Q: What does ωB97M-V//r²SCAN+rVV10 give for the ligand transfer F* + SiCl2(CH3)2 → Cl* + SiFCl(CH3)2, which hands Cl to the added Ga atom (originally bonded to 6 F) on GaF3(01-12) surface with one added formula unit of GaF3 (2.01 nm² supercell) (remark: r2SCAN+rVV10 missed its lab check on barriers; a bond has opened before the start, over an unknown barrier; a higher saddle may lie on the way; a more strongly bound state lies off this path; includes a rearrangement after desorption; the barrier may be largely the molecule's release from another site)?
A: The overall barrier (largest rise from any state to a later one, desorption included) is 1.22 eV.

Q: What does DFT (r2SCAN) give for a defect pair of a Mn atom occupying a Ga lattice site and a Zn atom occupying a Ga lattice site in wurtzite GaN (most stable configuration of each charge state) (remark: not checked against measurements)?
A: The lowest principal value of the elastic dipole (positive if it expands the crystal) (charge 0) is -1.5 eV, the middle principal value of the elastic dipole (positive if it expands the crystal) (charge 0) is -0.6 eV and the highest principal value of the elastic dipole (positive if it expands the crystal) (charge 0) is 5.0 eV.

Q: What does LAK on r²SCAN geometries give for an O atom (bonded to 1 Ga and 2 Zn; 3.08 Å from the defect) at interstitial H (charge -1; as H on metal; nearest metals Zn at 1.6 Å, Zn at 1.6 Å, Ga at 3.0 Å, Zn at 3.5 Å and Zn at 3.6 Å) in amorphous Ga-Zn oxide (Ga:Zn = 1:2) (remark: such values missed their lab check; a learned potential made the glass; usually not the lowest form at this charge; includes a lasting rearrangement of the glass)?
A: The quadrupole coupling C_Q of ¹⁷O is 4.31 MHz.

Q: What does harmonic transition-state theory on r²SCAN+rVV10//rev-vdW-DF2 give for the reaction Ni(Me-amd)2* → Ni(Me-amd)* + Me-amd* on Al/Ni-terminated NiAl(110) precovered with 2.4 Me-amd per nm² (1.64 nm² cell, Me-amd: N,N'-dimethylacetamidinate) (remark: the same calculation in rev-vdW-DF2 missed its lab check on clean surfaces' barriers; the barrier may be far too high, as the path may not begin at the reactant's lowest pose; the saddle has no imaginary mode on a rigid slab; any barrier to entering the layer is left out; may be too fast, as any rise to the separated fragments isn't counted)?
A: The log10 of the reaction probability per collision from the gas (300 °C, if the layer doesn't block it) is 0.0.

Q: What does G0W0@ωB97X-D3(BJ)//ωB97X-D3(BJ) give for gaseous AlHCl (name: chlorohydridoaluminium) (remark: not checked against measurements)?
A: The binding energy of occupied level 1 (counted from the highest, with levels of like energy grouped) is 8.6 eV, the binding energy of occupied level 2 (counted from the highest, with levels of like energy grouped) is 11.8 eV, the binding energy of occupied level 3 (counted from the highest, with levels of like energy grouped) is 12.2 eV, the binding energy of occupied level 4 (counted from the highest, with levels of like energy grouped) is 12.4 eV, the binding energy of occupied level 5 (counted from the highest, with levels of like energy grouped) is 12.9 eV and the binding energy of occupied level 6 (counted from the highest, with levels of like energy grouped) is 14.5 eV.

Q: What does r²SCAN molecular dynamics give for the recoil ejection of H from the surface of H/Si0.5Ge0.5(100)-(2×1) (1 H per dimer atom) + HCl (4.9 nm⁻²) (single recoil event of 3.443 eV, H knocked outward at 0° to the surface normal, starting 1.98 Å below the highest atom, 1 H-Ge bond to the substrate, 1.22 nm² supercell at 0 K)?
A: The rise of the H (at 2.22 fs) is 0.53 Å, the rise of the H (at 5.2 fs) is 1.05 Å, the rise of the H (at 9.7 fs) is 1.54 Å, the rise of the H (at 15.96 fs) is 2.02 Å, the rise of the H (at 25.19 fs) is 2.58 Å and the rise of the H (at 33.93 fs) is 3.08 Å.

Task: estimate the ωB97X-D3(BJ) result for the gas-phase protolysis AlFI2 + HI → AlI3 + HF.
Answer: Al-I distance (new bond in the first product) 2.43 Å, Al-I Mayer bond order (new bond in the first product) 1.29, Hirshfeld charge on the Al in the first product 0.35 e, H-F distance (new bond in the second product) 0.93 Å and H-F Mayer bond order (new bond in the second product) 0.97

Task: estimate the r²SCAN with half a core hole result for an O atom (neighbours Ga at 1.82 Å (which has 4 O), Ga at 1.85 Å (4 O), In at 2.17 Å (5 O)) in amorphous InGaZnO_x (In/Ga/Zn molar ratio 3/1/2) (pristine structure from quench run 5, 1 eV line broadening, absolute energy scale set by the measured peak of ZnO) (remark: such values missed their lab check; a learned potential made the glass).
Answer: onset of the O K-edge absorption (where the cross-section reaches 0.25 Mb) 532.66 eV, centroid of the O K-edge absorption (over 528 to 548 eV) 539.05 eV, peak energy of the O K-edge absorption (1st of 2 peaks) 537.2 eV and peak energy of the O K-edge absorption (2nd of 2 peaks) 544.6 eV

Task: estimate the r²SCAN+rVV10 result for a self-standing CeO2(111) film of 5 cationic layers derived from the bulk Fm-3m fluorite structure (3 × (O → 2 F) per face per cell, cell area 51 Å²) (remark: not checked against measurements).
Answer: mean bond length of F bound to 2 cations (at the surface) 2.35 Å, mean Bader charge of F bound to 2 cations (at the surface) -0.71 e, mean bond length of F bound to 3 cations (at the surface) 2.41 Å, mean Bader charge of F bound to 3 cations (at the surface) -0.75 e, mean bond length of O bound to 3 cations (at the surface) 2.26 Å and mean Bader charge of O bound to 3 cations (at the surface) -1.10 e

Q: What does DFT (r2SCAN) give for a C atom occupying an As lattice site in c-BAs (charge -1, Td symmetry, atom: the defect's C, with 4 B as neighbours)?
A: The single-atom (Einstein) wavenumber (stiffest axis, with all other atoms held) is 644 cm-1, the single-atom (Einstein) wavenumber (middle axis, with all other atoms held) is 644 cm-1 and the single-atom (Einstein) wavenumber (softest axis, with all other atoms held) is 644 cm-1.

Task: estimate the r²SCAN molecular dynamics result for one impact of a neutral 25 eV Ne atom on bare Si(100), with buckled dimers (p(2×2)) (incident along the normal, aimed at a point 0.1 Å from the highest Si atom, on a line that passes 0.10 Å from Si at the top and 1.82 Å from Si 1.4 Å below the top, slab at 0 K) (remark: the slab is thin for this impact; one trajectory, not a mean).
Answer: greatest depth of the Ne (below the host's highest atom, negative above it) -0.86 Å

Q: What does DFT (r2SCAN) give for the Cl-N complex (off-center substitutional Cl at the Ru site, interstitial N) in Ru (space group P6_3/mmc) (4.41 Å pair in a 96-site cell, first shells of 4 Ru for Cl and 5 Ru for N, 1 host atom common to both) (remark: not checked against measurements; may include binding to the vacancy beside Cl; the interaction reaches far, so further shells and periodic images may matter; may not be converged with the k-mesh)?
A: The binding energy (positive if they attract) is 0.109 eV.

Task: estimate the r²SCAN+rVV10 result for a C atom (bonded to 3 H and C; one of 2 alike) of intact adsorbed HNEt2 on OH-terminated amorphous HfO2 (6.7 OH nm⁻²) (coverage 0.84 × 10¹⁴ cm⁻²) (remark: one small patch, and a learned potential made the glass).
Answer: bond length C-H 1.09 Å, bond length C-C 1.51 Å and height above the adsorbate-free surface's top heavy atom 0.0 Å

Q: What does DFT (r2SCAN) give for TiO2 (space group I4_1/amd) (anatase, tension in the [110] direction, remaining stresses allowed to relax)?
A: The true tensile stress (at 1% tensile strain) is 1.83 GPa, the true tensile stress (at 2.5% tensile strain) is 4.59 GPa and the true tensile stress (at 5% tensile strain) is 9.23 GPa.

Q: What does DFT (PBEsol) give for Sb adatom at a close-packed Al(100) step (remark: the same calculation in r2SCAN+rVV10 missed its lab check on barriers)?
A: The hopping barrier on the upper terrace is 0.655 eV, the hopping barrier along the step's foot is 0.383 eV, the barrier for descending the step by a hop, from its upper edge is 0.895 eV, the Ehrlich-Schwoebel barrier by a hop (descent saddle less terrace saddle) is 0.238 eV, the barrier for descending the step by exchange, from its upper edge is 1.059 eV and the Ehrlich-Schwoebel barrier by exchange (descent saddle less terrace saddle) is 0.402 eV.

Q: What does r²SCAN+rVV10 give for the band of the Co-S stretch of S bonded to C and three Co (mixed with the motion of the slab's own bonds; the lower in wavenumber of 2 such; one mode per cell) at the reacting site after the step EtSH → SEt* + H* (EtSH dissociates at a bond to H) on clean Co(0001) surface (0.8 nm² surface cell) (remark: the product may have lower forms)?
A: The mean length of the stretching bonds is 2.189 Å, the Cartesian force constant between the bond's two atoms (along the bond) is 6.6 eV/Å² and the share of the named motion in the band is 66 %.

Q: What does HSE06 on r²SCAN geometries give for a Zn atom (with a share of the trapped electrons; neighbours O at 1.94, 1.97 and 2.01 Å; nearest metal In at 2.88 Å; 4.53 Å from the defect) at interstitial H (charge -1; as a hydroxyl; nearest metals Zn at 2.5 Å, In at 2.7 Å, In at 2.9 Å, In at 2.9 Å and In at 3.1 Å) in amorphous indium zinc oxide with an atomic In:Zn ratio of 5:1 (remark: such values missed their lab check; a learned potential made the glass; it may ionize in a larger cell; metals trap two of the electrons, and in HSE06 such forms are almost never as stable as charge +1; includes a lasting rearrangement of the glass; the sign means little, as η is near 1)?
A: The quadrupole coupling C_Q of ⁶⁷Zn is -23.3 MHz and the field-gradient asymmetry η is 0.90.

Task: estimate the r²SCAN ΔSCF result for a Ga atom (neighbours O at 1.87, 1.92, 1.98 and 2.13 Å; H at 1.63 Å; nearest metal Ga at 3.11 Å; 1.63 Å from the defect) at interstitial H (charge -1; as H on metal; nearest metals Ga at 1.6 Å, Ga at 2.0 Å, Ga at 2.9 Å, Ga at 3.0 Å and In at 3.1 Å) in amorphous indium gallium oxide with an atomic In:Ga ratio of 1:2 (remark: not checked against measurements; a learned potential made the glass; usually not the lowest form at this charge; without the cell's charged background, about 0.2 eV higher per unit of positive charge).
Answer: core-level Ga 2p binding-energy shift (relative to its element's mean in the defect-free film) -0.42 eV

Task: estimate the DD-r²SCAN result for C on N's site next to a vacancy of Al in wurtzite AlN (space group P63mc) (net spin 1 μB at charge +1 and 0 μB at charge 0, in a metastable form at charge +1) (remark: it has rearranged away from the named sites; one charge is never the lowest (negative U); the same atoms are lower as another defect; such values missed their lab check).
Answer: emission width at 0 K (electron capture at charge +1) 0.59 eV and emission width at 0 K (hole capture at charge 0) 0.49 eV

Task: estimate the hybrid DFT (HSE06) result for diffusion of interstitial vanadium in alpha-quartz GeO2 (path: the lowest for long-range travel along one line, charge +2) (remark: a rival form or path lies close; the supercell may bias an open shell's anisotropy; not checked against measurements).
Answer: slope of the migration barrier with tensile biaxial strain in the (001) plane -18 meV/%, slope of the migration barrier with tensile strain under uniaxial stress along [100] (minimum over orientations) -32 meV/% and slope of the migration barrier with tensile strain under uniaxial stress along [100] (maximum over orientations) 10 meV/%

Task: estimate the G0W0 from r²SCAN + r²SCAN relaxation energies result for a H atom occupying an O lattice site in sapphire (Al2O3) (remark: the carriers may be the host's own; a charge may not be stable; the host's gap may be too narrow; not converged with the cell's size; not checked against measurements).
Answer: transition level above valence band (0/-1) 7.72 eV

Task: estimate the DFT (PBEsol) result for the band of the bend of OH bonded to Ga (mixed with the bend of OH bonded to two Zn; one mode per cell) at the reacting site before the step O-SiH3* + H2O → O-SiH2(OH)* + H2 (earlier: SiH3(NiPr2) binds at O-H and loses NiPr2 as HNiPr2) on a-InGaZnO4 (6.9 OH/nm²) (1.2 nm² surface cell) (remark: not checked against measurements; one small patch, and a learned potential made the glass).
Answer: infrared intensity (per cell, field normal to the surface) 8.7 km/mol

Task: estimate the PBE0-D3(BJ) on r²SCAN+rVV10 geometries result for one H2 molecule in amorphous Ta3N5 (at one cell's bottleneck, in a ring of 4 Ta and 4 N atoms, centred 1.98 Å from the nearest atom of the undisturbed glass, closest contact H to N 1.89 Å) (remark: not checked against measurements; a learned potential made the glass; for the intact gas, which may also react with the glass).
Answer: barrier to permeation (highest point of the easiest path through the glass, relative to the free gas) 1.76 eV and barrier to diffusion (highest point of the easiest path through the glass, relative to the lowest site) 1.74 eV

Task: estimate the RPBE on r²SCAN geometries result for Sb diffusion by exchange with a vacancy in HfC (space group Fm-3m) (occupying the C lattice site, associated with a missing C atom) (remark: not checked against measurements).
Answer: solute-vacancy binding energy (positive if they attract) 0.18 eV